Simulation summary

Task: estimate the r2SCAN+rVV10 result for a C atom (in a molecule with no bond to the surface; bonded to 3 H and C; one of 3 alike) of intact adsorbed tBuNHNH2 on (101) surface of α-cristobalite SiO2 with a single-silanol density of 4.9 nm⁻² (at a coverage of 0.61/nm²).
Answer: interatomic distance between bonded C and H atoms 1.09 Å, C–C bond length 1.53 Å and vertical distance above the highest heavy atom of the adsorbate-free surface 3.5 Å

Q: What does r2SCAN+rVV10 give for a C atom (bonded to H, 2 C and Ru, and to Mo of the surface; C-C 1.44 to 1.49 Å, C-Ru 2.18 Å, C-surface Mo 2.46 Å) of intact adsorbed (benzene)(1,3-cyclohexadiene)ruthenium on bare Mo(110) (coverage 0.89 per nm²) (remark: partly dissociated, with a bond stretched by over 18%)?
A: The interatomic distance between bonded C and H atoms is 1.13 Å and the vertical distance above the highest heavy atom of the adsorbate-free surface is 2.4 Å.

Q: What does r2SCAN+rVV10 give for a C atom (in C5H7O2; bonded to H and 2 C) of reacted acetylacetone (enol) (split into C5H7O2 (on Al) and H (on O)) on bare, unpassivated (1-102) surface of the α polymorph of Al2O3 (at a coverage of 0.82/nm²) (remark: other products may be lower)?
A: The interatomic distance between bonded C and H atoms is 1.08 Å, the shortest C–C bond length is 1.39 Å, the max. C-C bond distance is 1.41 Å and the vertical distance above the highest heavy atom of the adsorbate-free surface is 3.0 Å.

Q: What does r2SCAN+rVV10 give for a C atom (bonded to 3 H and C; 3.2 Å above the adsorbate-free surface's top heavy atom; one of 5 alike) of intact adsorbed W(NtBu)2(NMe2)2 on bare (001) surface of C54-TiSi2 (at a coverage of 0.64/nm²) (remark: the thin slab distorts; the surface is metastable, as it has a lower form; partly dissociated, with a bond stretched by over 18%; a bond of the surface opens)?
A: The interatomic distance between bonded C and H atoms is 1.09 Å and the C–C bond length is 1.54 Å.

Task: estimate the r2SCAN+rVV10 result for a C atom (in C4H10Al; bonded to 2 H, C and Al; one of 2 alike) of the adsorbed product of the step O-H* + AlEt3 → O-AlEt2* + C2H6 on hydroxylated (0001) surface of hexagonal La2O3 with 10.0 OH groups per nm² (at a coverage of 0.83/nm²) (remark: one of several forms of this termination; the surface is metastable, as it has a lower form; the product may have lower forms).
Answer: interatomic distance between bonded C and H atoms 1.10 Å, C–C bond length 1.54 Å, interatomic distance between bonded C and Al atoms 2.00 Å and vertical distance above the highest heavy atom of the adsorbate-free surface 2.3 Å

Task: estimate the r2SCAN+rVV10 result for a C atom (bonded to H, 2 C and Co; one of 5 alike) of intact adsorbed CoCp(CO)2 on clean monoclinic ZrO2(-111) surface (at a coverage of 0.75/nm²).
Answer: interatomic distance between bonded C and H atoms 1.08 Å, shortest C–C bond length 1.41 Å, max. C-C bond distance 1.43 Å, interatomic distance between bonded C and Co atoms 2.08 Å and vertical distance above the highest heavy atom of the adsorbate-free surface 3.7 Å